We ran a fit to the RPA's screening (on r2SCAN's bands) on AlGaCu2Se4 in I-4, No. 82 and found that its screening wave vector is 1.22 Å⁻¹. We ran r2SCAN on the (221) surface of Ta2N in P42/mnm and found that its surface energy per unit area is 2.70 J/m^2. We ran r2SCAN+rVV10 on Cu5Rb3Se5(001) surface in P4/nmm, No. 129 and found that its work function φ is 1.83 eV. When SnTe2O6 in P21/c, No. 14 is calculated with r2SCAN+rVV10, the net magnetic moment μ is 0.00 μB per atom. When Ag3SbSe2S2 in Pmn21, No. 31 is calculated with r2SCAN+rVV10, the crystal density is 5.64 g/cm^3, the energy relative to the most stable decomposition products is 46 meV per atom and the atomization energy per atom is 3.11 eV per atom. We ran r2SCAN on BiBa2O4(211) surface in I4/mmm, No. 139 and found that its work function φ is 3.24 eV. We ran r2SCANh on NaTiOF3 in Ama2 and found that its calculated Eg^dir is 4.97 eV, its crystal density is 3.01 g/cm^3 and its energy relative to the most stable decomposition products is 57 meV per atom. When Al2GaTlAs4 in I-42m, No. 121 is calculated with r2SCAN+rVV10, the mean atomic volume is 24.2 Å³/atom.